Formula	Space group	Functional	Magnetization M [μ_B/atom]
Np2AmO6	P-3m1	r2SCAN+U	1.22
VPt12Ga3	P4/mmm	r2SCAN	0.00
Ag3IrO4	P4_122	r2SCAN	0.00
MgZn2MnS4	I-42m	r2SCAN	0.00
Na2Cu2Si4O11	P-1	r2SCAN+U	0.00
Ti3Pd4Au	Pmma	r2SCAN	0.00
ordered Na0.5Li1.5RhO3	C2/m	r2SCAN	0.17
Pd3Pt4	Immm	r2SCAN	0.38
KMgNiIO6	P312	r2SCAN	0.20
CrTi3Te6	R-3	r2SCAN	0.60
Ba2RuO5(OH)	Cm	r2SCAN	0.00
Co8In	I4/mmm	r2SCAN	1.55
CaRh2As2	I4/mmm	r2SCAN	0.00
V2CrRh5	Pbam	r2SCAN	0.00
Ba2Eu2BiSbO	I4mm	r2SCAN+rVV10	2.00
CaFe2Ti2(PO4)6	R3	r2SCAN+U	0.23
PuRe2SiC	Cmcm	r2SCAN	0.00
NiRh4Ir2Pt2	C2/m	r2SCAN	0.00
HfZrTiRh	Imm2	r2SCAN	0.00
KCeTeBr2	Cmcm	r2SCAN+rVV10	0.00
Y2Co2Zn	C2/c	r2SCAN	0.00
Li3OsCl8	C222	r2SCAN	0.00
ScCoPt2	P4/mmm	r2SCAN	0.00
ScMg4Ag	P4/mmm	r2SCAN	0.00
CaSc2PaS6	R3	r2SCAN	0.10
Fe4Co8Ga3Si	R-3m	r2SCAN	1.32
Y3Mn2C6	P63/m	r2SCAN	0.27
Pb2NiTeO6	Fm-3m	r2SCAN+U	0.00
TlFeNpO6	P-31c	r2SCAN	0.00
YScGa	Pnma	r2SCAN	0.37
OsCl4F2	P-1	r2SCAN+rVV10	0.29
NiMn2O6	P-31m	r2SCAN+U+rVV10	0.67